Calculated properties

Cu9In2Ge in I4/mmm, I4/mmm order with 67% unlike pairs; SG4 (remark: doubtful); D(E) averaged from about 0.4 eV below to about 0.4 eV above E_F: 0.283 states/eV per atom
Fe2MnPd2Pt in P4mm, No. 99, on the lattice of MnFe2PtNi2; HSE; D(E) averaged from about 0.4 eV below to about 0.4 eV above E_F: 0.354 states/eV per atom; maximum spin magnetic moment on a single atom: 4.099 μB
SeTeZr in P-1, No. 2, on the lattice of ReSeTe; mTASK; D(E) averaged from about 0.4 eV below to about 0.4 eV above E_F: 0.306 states/eV per atom
FePdSb in P4/nmm, spins up-down-up-down; r²SCAN; D(E) averaged from about 0.4 eV below to about 0.4 eV above E_F: 0.733 states/eV per atom; maximum spin magnetic moment on a single atom: 3.021 μB
Pd10SeS7 in P1, +2% uniaxial strain along [010], other dimensions held; GGA-PBEsol; D(E) averaged from about 0.4 eV below to about 0.4 eV above E_F: 0.441 states/eV per atom; E_strained − E_unstrained: 4.112 meV/atom; uniaxial stress σ (positive in tension): 3.872 GPa
Ag2Al7Ca2La in R-3m, No. 166; GGA-PBEsol; D(E) averaged from about 0.4 eV below to about 0.4 eV above E_F: 0.411 states/eV per atom
L10 MnPt, +3% biaxial strain in the (100) plane; r²SCAN (remark: doubtful: the run may have ended in a false, metastable or unconverged electronic or spin state); D(E) averaged from about 0.4 eV below to about 0.4 eV above E_F: 0.356 states/eV per atom
GaMg2 in Pnma, No. 62; r²SCAN; D(E) averaged from about 0.4 eV below to about 0.4 eV above E_F: 0.286 states/eV per atom; total-energy difference E − E_P-62c: 6.49 meV/atom
Cu4Al in P213; vdW-DF3-opt2 (remark: doubtful); D(E) averaged from about 0.4 eV below to about 0.4 eV above E_F: 0.305 states/eV per atom
Cr3In4Mn4Mo4W in P-43m, No. 215; TM (remark: doubtful); D(E) averaged from about 0.4 eV below to about 0.4 eV above E_F: 0.773 states/eV per atom; spin polarisation in the vicinity of the Fermi level: -52.26 %; maximum spin magnetic moment on a single atom: 1.702 μB
AuFe8 in Immm, No. 71, no spin; r²SCAN (remark: doubtful: the cells may differ in a second way, such as a distortion that only some of them made, so their differences needn't come from the stated change); D(E) averaged from about 0.4 eV below to about 0.4 eV above E_F: 1.469 states/eV per atom
Hf4MnRu7Ta4 in P-43m, No. 215; r2SCAN+SOC; D(E) averaged from about 0.4 eV below to about 0.4 eV above E_F: 0.692 states/eV per atom